r²SCAN+rVV10 run on K3H2F (Immm), (100) surface, 3.9 Å film finished: calculated electronic band gap = 3.36 eV
DFT-PBEsol run on Ta2Nb5, (0001) film, about 13 Å thick ({111} on the underlying cubic axes), with Ti for the outermost Ta finished: DOS within ~0.2 eV of E_F = 1.474 states/eV per atom
HSEsol+SOC run on tetragonal yttrium zirconium phosphide Y₂ZrP₃ (100) surface (No. 139), 3.9 Å film finished: DOS within ~0.2 eV of E_F = 0.224 states/eV per atom
DFT-PBEsol run on orthorhombic potassium silver titanium sulfide K₂Ag₂TiS₄ (No. 21) finished: calculated largest gap near E_F = 1.549 eV, calculated energy of the lowest unoccupied state relative to the highest occupied state = 1.549 eV